First-principles data

Calculations on cubic RbPt4Sn12 (space group #204) with r2SCAN meta-GGA yield a volume of 25.4 Å³ per atom.

Calculations on Hg3Te2Se (space group Imm2) with r2SCAN+rVV10 yield a volume of 32.7 Å³ per atom.